First-principles data

DFT-r2SCAN run on YRh2GeP (space group I4mm) finished: D_calc = 8.080 g/cm^3, avg. NN distance rNN = 2.512 Å, lattice parameter a = 4.030 Å, cell length c = 10.08 Å, mean bond length between the Rh site and its 4 nearest neighbours = 2.416 Å
DFT-r2SCAN run on AgCdY10 (space group Cmmm, no. 65) finished: D_calc = 5.011 g/cm^3, avg. NN distance rNN = 3.380 Å
DFT-PBEsol run on Fe4IrRhSi2 (space group P-4m2) finished: D_calc = 10.09 g/cm^3, avg. NN distance rNN = 2.482 Å, lattice parameter a = 4.069 Å, cell length c = 5.713 Å, mean bond length between the Rh site and its 8 nearest neighbours = 2.480 Å
DFT-r2SCAN run on Sn2C3Si3 (space group Amm2) finished: D_calc = 4.877 g/cm^3, avg. NN distance rNN = 1.920 Å, lattice parameter a = 2.831 Å, b-axis lattice constant = 7.423 Å, cell length c = 11.59 Å, mean bond length between the C site and its 4 nearest neighbours = 1.897 Å
DFT-r2SCAN run on lithium zinc orthosilicate (space group C2/m, no. 12) finished: D_calc = 4.270 g/cm^3, avg. NN distance rNN = 1.881 Å, lattice parameter a = 9.549 Å, b-axis lattice constant = 2.787 Å, cell length c = 5.093 Å, β angle of the conventional unit cell = 100.6 degrees
HSE06+D3 run on C2N4O4Se3 (space group C2/c, no. 15) finished: D_calc = 2.865 g/cm^3, avg. NN distance rNN = 1.435 Å, lattice parameter a = 14.12 Å, b-axis lattice constant = 8.722 Å, cell length c = 8.904 Å, β angle of the conventional unit cell = 126.3 degrees
rVV10 run on tin dichloride (space group P63mc, no. 186) finished: D_calc = 3.535 g/cm^3, avg. NN distance rNN = 2.898 Å, lattice parameter a = 4.333 Å, cell length c = 10.96 Å, mean bond length between the Sn site and its 4 nearest neighbours = 2.897 Å [measured: SnCl2 (phase not stated): density 3.95 g/cm³ (orthorhombic)]
DFT-PBEsol run on manganic fluoride (space group Pm-3m, no. 221) finished: D_calc = 3.333 g/cm^3, avg. NN distance rNN = 1.910 Å, lattice parameter a = 3.821 Å, mean bond length between the Mn site and its 6 nearest neighbours = 1.910 Å [measured: MnF3 (triclinic, distorted rhombohedral, P-1): density 3.66 g/cm³ (powder, X-ray diffraction)]
DFT-PBEsol run on FeWNb6 (space group Amm2, no. 38) finished: D_calc = 10.16 g/cm^3, avg. NN distance rNN = 2.744 Å, lattice parameter a = 4.490 Å, b-axis lattice constant = 6.400 Å, cell length c = 9.067 Å, average first-shell bond length around the Nb site = 2.854 Å
DFT-r2SCAN run on LiNi4Hf (space group F-43m, no. 216) finished: D_calc = 9.339 g/cm^3, avg. NN distance rNN = 2.490 Å, lattice parameter a = 6.686 Å, mean bond length between the Li site and its 16 nearest neighbours = 2.801 Å
DFT-r2SCAN run on ZnLaGe (space group P63/mmc, no. 194) finished: D_calc = 6.622 g/cm^3, avg. NN distance rNN = 2.741 Å, lattice parameter a = 4.257 Å, cell length c = 8.851 Å, mean bond length between the La site and its 12 nearest neighbours = 3.307 Å
DFT-r2SCAN run on SrMg4Ge3 (space group P4/mmm) finished: D_calc = 3.701 g/cm^3, avg. NN distance rNN = 2.781 Å, lattice parameter a = 4.538 Å, cell length c = 8.776 Å, mean bond length between the Mg site and its 4 nearest neighbours = 2.751 Å
DFT-r2SCAN run on AuPd2Sr4 (space group R-3m, no. 166) finished: D_calc = 5.959 g/cm^3, avg. NN distance rNN = 3.249 Å, lattice parameter a = 5.304 Å, cell length c = 26.09 Å, average first-shell bond length around the Sr site = 3.252 Å
DFT-r2SCAN run on RhGe (space group F-43m) finished: D_calc = 7.180 g/cm^3, avg. NN distance rNN = 2.362 Å, lattice parameter a = 5.456 Å, shortest Rh nearest-neighbor distance = 2.362 Å [measured: RhGe (Pnma): density 9.7 g/cm³ (experimental, not X-ray)]
DFT-r2SCAN run on Al3Se2S (space group C2/m, no. 12), C2/m order finished: D_calc = 3.929 g/cm^3, avg. NN distance rNN = 2.626 Å, lattice parameter a = 6.580 Å, b-axis lattice constant = 11.31 Å, cell length c = 6.515 Å, β angle of the conventional unit cell = 109.1 degrees
DFT-r2SCAN run on Sr3Ge2O7 (space group I4/mmm, no. 139) finished: D_calc = 5.897 g/cm^3, avg. NN distance rNN = 2.071 Å, lattice parameter a = 3.829 Å, cell length c = 19.98 Å, mean bond length between the Ge site and its 6 nearest neighbours = 1.911 Å
DFT-r2SCAN run on Zn4Pd3CuBa2 (space group C222, no. 21) finished: D_calc = 7.317 g/cm^3, avg. NN distance rNN = 2.705 Å, lattice parameter a = 6.580 Å, b-axis lattice constant = 10.14 Å, cell length c = 6.249 Å, mean bond length between the Cu site and its 4 nearest neighbours = 2.519 Å
DFT-HSE06 run on ordered PbCd0.5Hg0.5Se2 (space group P3m1, no. 156) finished: D_calc = 6.381 g/cm^3, avg. NN distance rNN = 2.758 Å, lattice parameter a = 4.398 Å, cell length c = 16.21 Å, mean bond length between the Hg site and its 4 nearest neighbours = 2.691 Å
DFT-r2SCAN run on rock-salt InP (space group Fm-3m), +1.6% uniaxial strain along [110] finished: D_calc = 5.793 g/cm^3, avg. NN distance rNN = 2.741 Å, min. In–1NN distance = 2.741 Å, longest In bond length in the first coordination shell = 2.761 Å, mean lateral strain ε_lat = -0.415 % [measured: unstrained InP (F-43m): density 4.78 g/cm³ (single crystal, 298 K)]
DFT-r2SCAN run on Mo2Y5S12 (space group C2/m, no. 12) finished: D_calc = 3.919 g/cm^3, avg. NN distance rNN = 2.549 Å, lattice parameter a = 14.86 Å, b-axis lattice constant = 6.902 Å, cell length c = 8.855 Å, β angle of the conventional unit cell = 107.7 degrees
DFT-PBEsol run on Rh8Fe2TaZrMg4 (space group I4/mmm, no. 139) finished: D_calc = 9.274 g/cm^3, avg. NN distance rNN = 2.643 Å, lattice parameter a = 6.143 Å, cell length c = 12.38 Å, mean bond length between the Ta site and its 8 nearest neighbours = 2.663 Å
DFT-r2SCAN run on Sc2FeZn4Ge2 (space group I4/mmm) finished: D_calc = 6.031 g/cm^3, avg. NN distance rNN = 2.599 Å, lattice parameter a = 3.905 Å, cell length c = 19.95 Å, mean bond length between the Zn site and its 11 nearest neighbours = 2.766 Å
DFT-r2SCAN run on ordered Mg0.5Zn0.5O (space group Pm, no. 6) finished: D_calc = 4.273 g/cm^3, avg. NN distance rNN = 1.966 Å, lattice parameter a = 5.156 Å, b-axis lattice constant = 6.505 Å, cell length c = 5.639 Å, β angle of the conventional unit cell = 90.02 degrees
DFT-r2SCAN run on Sr5B3O9F (space group Cm, no. 8) finished: D_calc = 3.948 g/cm^3, avg. NN distance rNN = 1.746 Å, lattice parameter a = 8.510 Å, b-axis lattice constant = 16.72 Å, cell length c = 3.824 Å, β angle of the conventional unit cell = 101.6 degrees